{"formula": "Y10Sn3Sb3", "sg": "P-62m", "case": "(10-11) surface, ending in half a plane of Y over Sn", "xc": "DFT-r2SCAN", "work function [eV]": 3.19}